Simulation summary

Crystal, Space group, Method, Remark, Energy of mixing from CuAlO2 and CuAlS2 in the R-3m structure [meV/atom]
monoclinic Al2Cu2S3O, Pm, DFT (PBEsol), doubtful: the cell and its end members may not have kept one structure, 87.76
monoclinic AlCuSO, P2/m, r2SCAN meta-GGA, doubtful: the cell and its end members may not have kept one structure, 258.1